[r2SCAN+rVV10] orthorhombic Be2PN3 (Cmc2_1, orthorhombic): incompressibility = 234 GPa
[evGW0 from r2SCAN] P2Cl4 (P-1): minimum direct band gap (evGW0) = 5.18 eV
[r²SCAN] monoclinic Ba2CaSi4P6 (P2_1/m, monoclinic), non-spin-polarized: volumetric mass density = 3.37 g/cm³, cohesive energy = 4.26 eV per atom
[r²SCAN] hexagonal Ca3Si4(0001) slab (P6_3/m, hexagonal): valence band maximum below the vacuum level = 3.32 eV
[r²SCAN] Rh(100) slab: surface energy per unit area = 2.67 J m⁻²
[a learned potential, Reuss's bound at 300 K, on a structure that the potential relaxed and DFT didn't] monoclinic Mo2SbS2 (P2_1/m, monoclinic): MLIP-predicted bulk modulus (Reuss average) at 300 K = 92.5 GPa
[r²SCAN] triclinic Li2BiSe3 (P-1, triclinic): volumetric mass density = 5.11 g/cm³, ΔE vs. competing phases = 57 meV/atom, cohesive energy = 3.02 eV per atom
[r²SCAN] orthorhombic Ti2AlB2 (Cmmm, orthorhombic): formation enthalpy = -0.82 eV per atom
[r²SCAN] orthorhombic Cu2MnGeS4(010) slab: surface energy per unit area = 0.26 J m⁻²
[r²SCAN] monoclinic TlSrF5 (C2/c, monoclinic): net spin moment = 0.00 μ_B/atom
[r²SCAN] tetragonal Fe2MnGa(001) slab (I4/mmm, tetragonal): surface energy per unit area = 1.63 J m⁻²
[r²SCAN] B2 ScAl (Pm-3m, cubic): formation enthalpy = -0.47 eV per atom